First-principles data

Within r²SCAN, rutile GeO2 (P42/mnm) with Sb on 6.25% of the Ge sites (2.2×10²¹ cm⁻³) (periodic array of neutral dopants, at the undoped r2SCAN lattice, no spin-orbit coupling) (remark: the same calculation in HSE06 missed its lab check) is found to have an optical effective mass along the c axis (undoped host, rigid bands, same electron concentration) of 0.492 m₀ and a m*_opt ⊥ c (undoped host, rigid bands, same n) of 0.597 m₀. P6_3mc ZnO with a substitutional As_Zn concentration of 5.9×10²⁰ cm⁻³ (1.39% of Zn sites) (periodic array of neutral dopants, at the undoped r2SCAN lattice, site symmetry m, no spin-orbit coupling) was studied in TASK on r²SCAN geometries (remark: the same calculation in HSE06 missed its lab check; another form is close in energy, and other methods may prefer it), where its optical effective mass along the c axis (undoped host, rigid bands, same electron concentration) equals 0.386 m₀ and its m*_opt ⊥ c (undoped host, rigid bands, same n) equals 0.404 m₀. Ta-substituted Zn2SnO4 (P4122) (6.25% Sn-site substitution, [Ta] = 7.7×10²⁰ cm⁻³) (periodic array of neutral dopants, at the undoped r2SCAN lattice, no spin-orbit coupling) was studied in r²SCAN (remark: the same calculation in HSE06 missed its lab check), where its optical effective mass along the c axis (undoped host, rigid bands, same electron concentration) equals 0.403 m₀ and its m*_opt ⊥ c (undoped host, rigid bands, same n) equals 0.397 m₀. InAlP2 (P-4m2) doped with silicon to 3.4×10²⁰ cm⁻³ (3.12% of the aluminum sites) (ordered alloy, periodic array of neutral dopants, at the undoped r2SCAN lattice, no spin-orbit coupling) was studied in TASK on r²SCAN geometries (remark: the same calculation in HSE06 missed its lab check), where its optical effective mass along the c axis (undoped host, rigid bands, same electron concentration) equals 0.390 m₀ and its m*_opt ⊥ c (undoped host, rigid bands, same n) equals 0.590 m₀. Within r²SCAN, crystalline InGaZnO4 (R3m) containing 4.9×10²⁰ cm⁻³ of substitutional Ge on 4% of the Zn positions (crystal with Ga and Zn in separate layers, periodic array of neutral dopants, at the undoped r2SCAN lattice, no spin-orbit coupling) (remark: the same calculation in HSE06 missed its lab check) is found to have an optical effective mass along the c axis (undoped host, rigid bands, same electron concentration) of 0.424 m₀ and a m*_opt ⊥ c (undoped host, rigid bands, same n) of 0.411 m₀. Within r²SCAN, P6_3mc ZnO with a substitutional Bi_Zn concentration of 5.9×10²⁰ cm⁻³ (1.39% of Zn sites) (periodic array of neutral dopants, at the undoped r2SCAN lattice, no spin-orbit coupling) (remark: the same calculation in HSE06 missed its lab check) is found to have an optical effective mass along the c axis (undoped host, rigid bands, same electron concentration) of 0.385 m₀ and a m*_opt ⊥ c (undoped host, rigid bands, same n) of 0.401 m₀. wurtzite CdS (P6₃mc) containing 1.2×10²¹ cm⁻³ of Br on the S site (6.25% substitution) (periodic array of neutral dopants, at the undoped r2SCAN+rVV10 lattice, no spin-orbit coupling) was studied in HSE06 on r²SCAN geometries (remark: this method missed its lab check), where its optical effective mass along the c axis (undoped host, rigid bands, same electron concentration) equals 0.460 m₀ and its m*_opt ⊥ c (undoped host, rigid bands, same n) equals 0.493 m₀. InAlP2 (P-4m2) with Se on 3.12% of the P sites (6.8×10²⁰ cm⁻³) (ordered alloy, periodic array of neutral dopants, at the undoped r2SCAN lattice, no spin-orbit coupling) was studied in HSE06 on r²SCAN geometries (remark: this method missed its lab check), where its optical effective mass along the c axis (undoped host, rigid bands, same electron concentration) equals 0.353 m₀ and its m*_opt ⊥ c (undoped host, rigid bands, same n) equals 0.482 m₀. hexagonal ZnO (P63mc) with V substituting for 2.78% of the Zn atoms (1.2×10²¹ cm⁻³) (periodic array of neutral dopants, at the undoped r2SCAN lattice, no spin-orbit coupling) was studied in LAK on r²SCAN geometries (remark: the same calculation in HSE06 missed its lab check), where its optical effective mass along the c axis (undoped host, rigid bands, same electron concentration) equals 0.458 m₀ and its m*_opt ⊥ c (undoped host, rigid bands, same n) equals 0.475 m₀. Si_In-substituted γ-InSe (R3m) at an Si fraction of 2% on the In site, 3.4×10²⁰ cm⁻³ (bulk layered crystal, periodic array of neutral dopants, site beside 3 Se and 1 In (in its layer's lower half, along z), at the undoped r2SCAN+rVV10 lattice, site symmetry 3m, no spin-orbit coupling) was studied in r²SCAN on r²SCAN+rVV10 geometries (remark: the same calculation in HSE06 missed its lab check; another form is close in energy, and other methods may prefer it), where its optical effective mass along the c axis (undoped host, rigid bands, same electron concentration) equals 0.295 m₀ and its m*_opt ⊥ c (undoped host, rigid bands, same n) equals 0.325 m₀. Mo-site-doped 2H-MoSe2 (P63/mmc) with an atomic ratio Re/(Mo + Re) of 4.17% (6.7×10²⁰ cm⁻³) (bulk layered crystal, periodic array of neutral dopants, at the undoped r2SCAN+rVV10 lattice, no spin-orbit coupling) was studied in TASK on r²SCAN+rVV10 geometries (remark: the same calculation in HSE06 missed its lab check), where its optical effective mass along the c axis (undoped host, rigid bands, same electron concentration) equals 1.23 m₀ and its m*_opt ⊥ c (undoped host, rigid bands, same n) equals 0.633 m₀.